[PBEsol] wurtzite BeTe (P63mc), +1.2% biaxial strain in the (0001) plane: ΔE vs. the undeformed cell = 2.548 meV per atom, mean in-plane stress (negative in compression) = 1.692 GPa